| crystal | symmetry | case | theory | result |
|---|---|---|---|---|
| PtNi3Si2 | P4mm | - | HISS | average DOS within approximately ±0.4 eV of the Fermi level 0.125 states/eV per atom |
| C3GeSi4Sn2 | Cm | - | DFT (LDA) | average DOS within approximately ±0.4 eV of the Fermi level 0.182 states/eV per atom |
| Co5Ir2PtRu2 | C2/m | - | TM | average DOS within approximately ±0.4 eV of the Fermi level 1.283 states/eV per atom; spin polarization near the Fermi level -18.26 %; maximum spin magnetic moment on a single atom 1.703 Bohr magnetons |
| Rh2Sb | Pnma | point defect Sb_Rh⁰ (site 2 of 2), 24-atom simulation cell | OFR2 | average DOS within approximately ±0.4 eV of the Fermi level 0.530 states/eV per atom |
| AuCu2InSn4 | P-3m1 | - | DFT-PBEsol | average DOS within approximately ±0.4 eV of the Fermi level 0.412 states/eV per atom |
| Au3CuPd2Sn6 | P-3m1 | - | BEEF-vdW | average DOS within approximately ±0.4 eV of the Fermi level 0.379 states/eV per atom |
| CHf2N | R3m | point defect V_C⁰, 28-atom simulation cell | DFT-HSE06 | average DOS within approximately ±0.4 eV of the Fermi level 0.320 states/eV per atom |
| Al2Co8TiW | P3m1 | point defect V_Co⁰ (site 4 of 4), 36-atom simulation cell | DFT-PBEsol | average DOS within approximately ±0.4 eV of the Fermi level 1.237 states/eV per atom; spin polarization near the Fermi level -11.40 %; total magnetization of the cell 11.21 Bohr magnetons; maximum spin magnetic moment on a single atom 1.072 Bohr magnetons |
| AlB2 | P6/mmm | Zr substituting for Al, 1 in 18 | BEEF-vdW | average DOS within approximately ±0.4 eV of the Fermi level 0.114 states/eV per atom |
| Pd9Ag2Sn | P4/mmm | In substituting for Sn, 1 in 4 | BEEF-vdW | average DOS within approximately ±0.4 eV of the Fermi level 0.915 states/eV per atom |
| As4S3Sc8 | C2/m | point defect As_S⁰ (site 1 of 2), 30-atom simulation cell | DFT-PBEsol | average DOS within approximately ±0.4 eV of the Fermi level 0.385 states/eV per atom |
| Hf4Zr2CN5 | C2/m | neutral N vacancy (site 3 of 3), 36-atom cell | DFT-HSE06 | average DOS within approximately ±0.4 eV of the Fermi level 0.247 states/eV per atom |
| Ge2Hf3 | P4/mbm | - | rMS-RPBEl | average DOS within approximately ±0.4 eV of the Fermi level 0.659 states/eV per atom |
| CGeSiSn | Pmc21 | point defect P_Si, sublattice concentration 1/8 | DFT-PBEsol | average DOS within approximately ±0.4 eV of the Fermi level 0.141 states/eV per atom |
| ζ-Cu10Sn3 | P63/m | - | WC | average DOS within approximately ±0.4 eV of the Fermi level 0.224 states/eV per atom |
| CSc2 | P-3m1 | - | r2SCAN+SOC | average DOS within approximately ±0.4 eV of the Fermi level 0.737 states/eV per atom |